Calculated properties

At the HSE06 hybrid DFT level, the Mg–vacancy complex (MgIn–VIn) in bixbyite indium(III) oxide (Ia-3) (charge 0, spin 1, on the In site with 6 O at a mean 2.18 Å and the In site with 6 O at a mean 2.19 Å, about C1 symmetry, nucleus: O with 1 O at 1.21 Å, with the most spin) shows a ¹⁷O hyperfine coupling (A_xx + A_yy + A_zz)/3 of -40.8 MHz, a ¹⁷O anisotropic HFCC A_aniso (A∥ = A_iso + 2A_aniso) of 45.0 MHz, a C_Q(¹⁷O) of -9.01 MHz, an asymmetry parameter of the electric-field-gradient (EFG) tensor of 0.12, an atomic spin population (Voronoi partitioning) of 0.956 electrons and a net s-electron spin within the atom's projector augmented-wave sphere of 0.015 electrons. According to r²SCAN on HSE06 geometries, Ge substituting for Zr (GeZr) in monoclinic zirconium dioxide (P2_1/c) (charge -1, spin 1/2, about C1 symmetry, nucleus: O with 3 Zr at 2.08 to 2.19 Å, 2.57 Å from the atom with the most spin) (remark: this charge is never the stable one; in a test radical the isotropic part was over 25% off the all-electron value) has a ¹⁷O hyperfine coupling (A_xx + A_yy + A_zz)/3 of -33.8 MHz and a ¹⁷O anisotropic HFCC A_aniso (A∥ = A_iso + 2A_aniso) of -4.96 MHz. According to r²SCAN on HSE06 geometries, the As–P complex (AsSi–PSi) in alpha-quartz silicon dioxide (charge +1, spin 1/2, about C1 symmetry, nucleus: O with 1 P at 1.53 Å and 1 Si at 1.66 Å, 4.32 Å from the atom with the most spin) (remark: this charge is never the stable one; in a test radical the isotropic part was over 25% off the all-electron value) has a ¹⁷O hyperfine coupling (A_xx + A_yy + A_zz)/3 of -10.3 MHz and a ¹⁷O anisotropic HFCC A_aniso (A∥ = A_iso + 2A_aniso) of -3.82 MHz. At the HSE06 hybrid DFT level, Y substituting for Ti (YTi) in anatase titania (I4_1/amd) (charge +1, spin 1, about D2d symmetry, nucleus: O with 3 Ti at 1.92 to 1.99 Å, 2.68 Å from the atom with the most spin, mean of 8 alike) (remark: a lower, rearranged state exists) shows a ¹⁷O hyperfine coupling (A_xx + A_yy + A_zz)/3 of -4.78 MHz, a ¹⁷O anisotropic HFCC A_aniso (A∥ = A_iso + 2A_aniso) of -3.15 MHz, an atomic spin population (Voronoi partitioning) of 0.035 electrons, a net s-electron spin within the atom's projector augmented-wave sphere of 0.001 electrons and a net p-electron spin within the atom's projector augmented-wave sphere of 0.032 electrons. According to r²SCAN on HSE06 geometries, the Si vacancy (VSi) in hafnon (hafnium orthosilicate) (charge 0, spin 1, about C1 symmetry, nucleus: O with 1 O at 1.21 Å, part of the defect and with the most spin) (remark: a lower, rearranged state exists; the state is in doubt; in a test radical the isotropic part was over 25% off the all-electron value) has a ¹⁷O hyperfine coupling (A_xx + A_yy + A_zz)/3 of -66.1 MHz and a ¹⁷O anisotropic HFCC A_aniso (A∥ = A_iso + 2A_aniso) of 49.5 MHz. According to r²SCAN on HSE06 geometries, Zn on the In site (ZnIn) in InGaZnO4 (IGZO) (P2/m) (Ga and Zn ordered in rows, charge 0, spin 1/2, on the In site with 6 O at a mean 2.19 Å, about C2h symmetry, nucleus: O with 2 Zn at 2.00 to 2.04 Å and 2 In at 2.18 Å, with the most spin, mean of 4 alike) (remark: in a test radical the isotropic part was over 25% off the all-electron value) has a ¹⁷O hyperfine coupling (A_xx + A_yy + A_zz)/3 of -24.4 MHz and a ¹⁷O anisotropic HFCC A_aniso (A∥ = A_iso + 2A_aniso) of -24.4 MHz. At the HSE06 hybrid DFT level, Cu substituting for Si (CuSi) in Si2N2O (disilicon dinitride oxide) (Cmc2_1) (charge -1, spin 1, about C1 symmetry, nucleus: O with 1 Si at 1.59 Å and 1 Cu at 1.82 Å, 1.82 Å from the atom with the most spin) shows a ¹⁷O hyperfine coupling (A_xx + A_yy + A_zz)/3 of -23.4 MHz, a ¹⁷O anisotropic HFCC A_aniso (A∥ = A_iso + 2A_aniso) of -6.06 MHz, a C_Q(¹⁷O) of -3.40 MHz, an asymmetry parameter of the electric-field-gradient (EFG) tensor of 0.07, an atomic spin population (Voronoi partitioning) of 0.119 electrons and a net s-electron spin within the atom's projector augmented-wave sphere of 0.006 electrons. According to DD-PBE0 on HSE06 geometries, N substituting for O (NO) in θ-aluminum oxide (C2/m) (charge 0, spin 1/2, on the O site with 3 Al at a mean 1.79 Å, about Cs symmetry, nucleus: O with 3 Al at 1.75 to 1.88 Å, 2.76 Å from the atom with the most spin, mean of 2 alike) has a ¹⁷O hyperfine coupling (A_xx + A_yy + A_zz)/3 of -1.91 MHz, a ¹⁷O anisotropic HFCC A_aniso (A∥ = A_iso + 2A_aniso) of -2.15 MHz, a C_Q(¹⁷O) of 2.99 MHz and an atomic spin population (Voronoi partitioning) of 0.010 electrons.